According to DFT-r2SCAN, Ca1 Rh4 Y3 in P4/mmm (remark: metallic, and in good metals electrons carry most of the heat) has a Pugh's ratio B/G of 2.68, a P-wave velocity VP of 4.58 km s⁻¹, a transverse speed of sound of 2.29 km s⁻¹, a mean sound speed of 2.57 km s⁻¹, a Debye temperature TD of 282 K and a κL,min of 0.70 W/(m·K).

According to DFT-r2SCAN, Ag6 In1 Sb1 in Pmm2 (remark: metallic, and in good metals electrons carry most of the heat) has a Pugh's ratio B/G of 3.48, a P-wave velocity VP of 3.55 km s⁻¹, a transverse speed of sound of 1.62 km s⁻¹, a mean sound speed of 1.82 km s⁻¹, a Debye temperature TD of 204 K and a κL,min of 0.53 W/(m·K).

At the r2SCAN+rVV10 level, Mo1 S3 Se1 W1 in P3m1 shows a Pugh's ratio B/G of 1.42, a P-wave velocity VP of 4.06 km s⁻¹, a transverse speed of sound of 2.45 km s⁻¹, a mean sound speed of 2.71 km s⁻¹, a Debye temperature TD of 304 K and a κL,min of 0.71 W/(m·K).

According to DFT-r2SCAN, Ag1 Sb2 Zr6 in P-62m (remark: metallic, and in good metals electrons carry most of the heat) has a Pugh's ratio B/G of 2.04, a P-wave velocity VP of 5.11 km s⁻¹, a transverse speed of sound of 2.78 km s⁻¹, a mean sound speed of 3.10 km s⁻¹, a Debye temperature TD of 328 K and a κL,min of 0.75 W/(m·K).

At the DFT-r2SCAN level, Ga3 Ir2 Ru1 in Cmmm (remark: metallic, and in good metals electrons carry most of the heat) shows a Pugh's ratio B/G of 2.37, a P-wave velocity VP of 5.19 km s⁻¹, a transverse speed of sound of 2.70 km s⁻¹, a mean sound speed of 3.02 km s⁻¹, a Debye temperature TD of 376 K and a κL,min of 1.0 W/(m·K).

At the DFT-r2SCAN level, Ga6 Mn1 Y1 in P4/mmm (remark: metallic, and in good metals electrons carry most of the heat) shows a Pugh's ratio B/G of 1.68, a P-wave velocity VP of 4.71 km s⁻¹, a transverse speed of sound of 2.71 km s⁻¹, a mean sound speed of 3.01 km s⁻¹, a Debye temperature TD of 342 K and a κL,min of 0.82 W/(m·K).

According to DFT-r2SCAN, Ga2 O18 Se6 Sr3 in R-3c has a Pugh's ratio B/G of 1.97, a P-wave velocity VP of 4.63 km s⁻¹, a transverse speed of sound of 2.54 km s⁻¹, a mean sound speed of 2.84 km s⁻¹, a Debye temperature TD of 343 K and a κL,min of 0.89 W/(m·K).

According to DFT-r2SCAN, RbAlF4 (rubidium tetrafluoroaluminate) in Pmmn has a Pugh's ratio B/G of 1.44, a P-wave velocity VP of 5.03 km s⁻¹, a transverse speed of sound of 3.02 km s⁻¹, a mean sound speed of 3.34 km s⁻¹, a Debye temperature TD of 416 K and a κL,min of 1.1 W/(m·K).

At the r2SCAN+U level, Mg3Fe2O7 in Cmc21 shows a Pugh's ratio B/G of 2.04, a P-wave velocity VP of 7.93 km s⁻¹, a transverse speed of sound of 4.32 km s⁻¹, a mean sound speed of 4.82 km s⁻¹, a Debye temperature TD of 671 K and a κL,min of 2.0 W/(m·K).

According to DFT-r2SCAN, Cs3 F9 Ga2 in P63/mmc has a Pugh's ratio B/G of 2.08, a P-wave velocity VP of 2.98 km s⁻¹, a transverse speed of sound of 1.61 km s⁻¹, a mean sound speed of 1.80 km s⁻¹, a Debye temperature TD of 204 K and a κL,min of 0.50 W/(m·K).

At the DFT-r2SCAN level, Cu2 Mn1 Se4 Si1 in Pmn21 shows a Pugh's ratio B/G of 2.68, a P-wave velocity VP of 4.46 km s⁻¹, a transverse speed of sound of 2.22 km s⁻¹, a mean sound speed of 2.50 km s⁻¹, a Debye temperature TD of 266 K and a κL,min of 0.64 W/(m·K).

At the DFT-r2SCAN level, F6 Sr1 Zn2 in C2/m shows a Pugh's ratio B/G of 2.73, a P-wave velocity VP of 4.75 km s⁻¹, a transverse speed of sound of 2.36 km s⁻¹, a mean sound speed of 2.65 km s⁻¹, a Debye temperature TD of 322 K and a κL,min of 0.88 W/(m·K).

At the r2SCAN+rVV10 level, Bi2 Ca1 O4 in C2/m shows a Pugh's ratio B/G of 1.75, a P-wave velocity VP of 3.67 km s⁻¹, a transverse speed of sound of 2.09 km s⁻¹, a mean sound speed of 2.32 km s⁻¹, a Debye temperature TD of 269 K and a κL,min of 0.66 W/(m·K).

According to DFT-r2SCAN, C1 Nb3 Ni1 in Cmcm (remark: metallic, and in good metals electrons carry most of the heat) has a Pugh's ratio B/G of 2.36, a P-wave velocity VP of 6.56 km s⁻¹, a transverse speed of sound of 3.41 km s⁻¹, a mean sound speed of 3.82 km s⁻¹, a Debye temperature TD of 470 K and a κL,min of 1.3 W/(m·K).

According to r2SCAN+U, MnNb2O6 in C2/m has a Pugh's ratio B/G of 2.32, a P-wave velocity VP of 6.11 km s⁻¹, a transverse speed of sound of 3.19 km s⁻¹, a mean sound speed of 3.57 km s⁻¹, a Debye temperature TD of 455 K and a κL,min of 1.3 W/(m·K).

At the DFT-r2SCAN level, Nb2V3Ru in R-3m (remark: metallic, and in good metals electrons carry most of the heat) shows a Pugh's ratio B/G of 2.74, a P-wave velocity VP of 6.39 km s⁻¹, a transverse speed of sound of 3.17 km s⁻¹, a mean sound speed of 3.55 km s⁻¹, a Debye temperature TD of 427 K and a κL,min of 1.2 W/(m·K).

According to DFT-r2SCAN, Sc2Rh2Ga3Ge in Cm (remark: metallic, and in good metals electrons carry most of the heat) has a Pugh's ratio B/G of 2.64, a P-wave velocity VP of 5.17 km s⁻¹, a transverse speed of sound of 2.60 km s⁻¹, a mean sound speed of 2.91 km s⁻¹, a Debye temperature TD of 341 K and a κL,min of 0.89 W/(m·K).

According to r2SCAN+rVV10, LaInSb2 in P4/mmm (remark: metallic, and in good metals electrons carry most of the heat) has a Pugh's ratio B/G of 3.27, a P-wave velocity VP of 3.35 km s⁻¹, a transverse speed of sound of 1.56 km s⁻¹, a mean sound speed of 1.76 km s⁻¹, a Debye temperature TD of 173 K and a κL,min of 0.39 W/(m·K).

At the DFT-r2SCAN level, Mo4 Nb5 V1 in P4/mmm (remark: metallic, and in good metals electrons carry most of the heat) shows a Pugh's ratio B/G of 3.02, a P-wave velocity VP of 5.60 km s⁻¹, a transverse speed of sound of 2.68 km s⁻¹, a mean sound speed of 3.02 km s⁻¹, a Debye temperature TD of 352 K and a κL,min of 0.94 W/(m·K).

At the DFT-r2SCAN level, Ga1 La4 Zn3 in R-3m (remark: metallic, and in good metals electrons carry most of the heat) shows a Pugh's ratio B/G of 1.91, a P-wave velocity VP of 3.63 km s⁻¹, a transverse speed of sound of 2.02 km s⁻¹, a mean sound speed of 2.25 km s⁻¹, a Debye temperature TD of 224 K and a κL,min of 0.48 W/(m·K).

At the DFT-r2SCAN level, Au4 S3 Tl2 in Pmmn shows a Pugh's ratio B/G of 2.84, a P-wave velocity VP of 2.04 km s⁻¹, a transverse speed of sound of 1.00 km s⁻¹, a mean sound speed of 1.12 km s⁻¹, a Debye temperature TD of 115 K and a κL,min of 0.27 W/(m·K).

At the DFT-r2SCAN level, Bi4 O7 in P-1 shows a Pugh's ratio B/G of 1.92, a P-wave velocity VP of 3.83 km s⁻¹, a transverse speed of sound of 2.12 km s⁻¹, a mean sound speed of 2.36 km s⁻¹, a Debye temperature TD of 281 K and a κL,min of 0.72 W/(m·K).

According to DFT-r2SCAN, La2ZnGa in Fm-3m (remark: metallic, and in good metals electrons carry most of the heat) has a Pugh's ratio B/G of 1.98, a P-wave velocity VP of 3.67 km s⁻¹, a transverse speed of sound of 2.02 km s⁻¹, a mean sound speed of 2.25 km s⁻¹, a Debye temperature TD of 224 K and a κL,min of 0.48 W/(m·K).

Measurements on EuF3 (Pnma) find a Debye temperature of 283 K (from temperature dependence of Mössbauer spectra, 10-295 K, 151Eu Mössbauer spectroscopy). At the DFT-r2SCAN level, orthorhombic europium trifluoride shows a Pugh's ratio B/G of 2.30, a P-wave velocity VP of 5.30 km s⁻¹, a transverse speed of sound of 2.78 km s⁻¹, a mean sound speed of 3.11 km s⁻¹, a Debye temperature TD of 397 K and a κL,min of 1.1 W/(m·K).